DFT results

compound; symmetry; case; method; remark; result
monoclinic HfO2; P21/c; interstitial Mo, charge +2, spin 1, about Ci symmetry, nucleus: O with 4 Hf at 2.16 to 2.30 Å, 3.12 Å from the atom with the most spin, mean of 2 alike; DFT-HSE06; the ground state is unsure; p-orbital spin population in the atom's PAW sphere 0.012 electrons
Ge dangling bond (backed by two Ge and one O) with P in place of the Ge near the interface of HfO2 on Ge(001); -; 0.3 Å from the bottom HfO₂/Ge(001) interface (interface 2), on the Ge side; HISS; "one site in one model; shallow levels aren't counted"; stable charge state throughout the Ge band gap 0.00 e
asymmetric 61.9° grain boundary (1 -5 5)/(-7 -1 1) (Σ17) in fluorite PtAl2; -; -; PBEsol + Landauer transport; "the same calculation in r2SCAN missed its lab check on pure metals' clean boundaries; may depend on the cell's size; a form of nearly equal energy has another resistance; may not be converged"; "specific resistance 1.25 fΩ m²; average electron reflection coefficient, incident from the (1 5̄ 5) grain 52.5 %; average electron reflection coefficient, incident from the (7̄ 1̄ 1) grain 54.2 %; Landauer conductance per unit area 0.4256 ×10¹⁵ S/m²"
elementary step CH₃NHCHCH₂* + * → CH₃NHCCH₂* + H* on Ru(0001); -; -; RPBE//rev-vdW-DF2; not checked against measurements; reaction energy with each species adsorbed separately -0.28 eV
gaseous PbS2; -; name: lead disulfide; binary-encounter-Bethe (BEB) theory on Hartree-Fock orbitals with an ωB97M-V threshold; "not checked against measurements; too low, as an outer core shell is left out"; "peak electron-impact total ionization cross section (TICS) 11.6 Å²; position of the maximum in the electron ionisation cross-section 55 eV"
Al(CH₃)₃I_ads on molybdenum (110); -; -; rev-vdW-DF2; "this method missed its lab check; an adsorbate has partly split; a pose with a barely broken bond is lower; some starts fell apart, so it may be short-lived"; formation energy relative to Al(s), CH₄(g), HI(g) and H₂(g) -1.26 eV
isolated system of one neutral beryllium atom and one neutral rhenium atom; -; lowest of the calculated electronic states; scalar-relativistic r2SCAN; -; "ε_HOMO(R = 0.15 Å) -5.63 eV; ε_HOMO(R = 0.2 Å) -5.26 eV; ε_HOMO(R = 0.25 Å) -6.27 eV; ε_HOMO(R = 0.3 Å) -6.47 eV; ε_HOMO(R = 0.35 Å) -6.13 eV; ε_HOMO(R = 0.4 Å) -5.41 eV"
Ge–O bond cleavage in Ge(OH)₃-OSiH₃ (a cluster model of SiGe oxide) by HF in aqueous solution; -; 3 extra explicit H2O, [etchant] = 1 M, associative pathway; LC-ωPBE-D3(BJ)/SMD//B3LYP-D4; this method missed its lab check; "activation free energy at 25 °C (largest rise from the reactants or any earlier minimum) 38.1 kJ mol⁻¹; log10 k (Eyring, per bond, k in s⁻¹, 25 °C, 1 M etchant) 6.1"
molybdenum(V) oxybromide; P2₁/c, no. 14; -; RPBE//rev-vdW-DF2; "open d shells are described poorly without a U; on a k-mesh that can miss the band edges"; calculated VBM–CBM gap 0.29 eV
amorphous In-Ga-Zn oxide (In:Ga:Zn = 4:2:3); -; "Zn atom (bonded to 4 O; 3.40 Å from the defect) at an O vacancy (charge 0; the missing O was bonded to 3 In and 1 Zn; nearest metals Zn at 1.8 Å, In at 2.1 Å, In at 2.6 Å, In at 2.7 Å and Ga at 3.1 Å)"; DFT-r2SCAN; "not checked against measurements; a learned potential made the glass; with the core hole its sign may differ"; "initial-state zinc 1s core-electron binding energy minus its mean value in the film without defects 0.07 eV; initial-state Zn 1s core-level shift (CLS) from the same atom's binding energy in the pristine structure 0.06 eV"
clean Cu(111); -; C atom (bonded to 3 H and C) of intact adsorbed EtSH, surface coverage 1.14 nm⁻²; r2SCAN ΔSCF on r2SCAN+rVV10 geometries; "not checked against measurements; the hole is probably overscreened in this small cell"; "core-level C 1s binding-energy shift (relative to C bonded to 3 H and C in gaseous EtSH, after adding the adsorbate-free surface's work function) -0.92 eV; final-state (screening) part of the C 1s shift (relative to C bonded to 3 H and C in gaseous EtSH, after adding the adsorbate-free surface's work function) -2.05 eV"
second transition state in the aqueous cleavage of the Si-O bond of Si(OSi(OH)3)2(OH)-OSi(OH)3 (a cluster model of SiO2) by acid hydrolysis with H3O⁺; -; "3 further explicit waters, etchant at 1 mol/L, associative path; at this point: H transfer"; ωB97M-V/SMD//B3LYP-D4; -; "Wiberg bond index of the Si–O bond to the leaving group 0.44; intrinsic atomic orbital (IAO) charge on the Si center 1.90 e; leaving O atom charge (IAO) -0.92 e"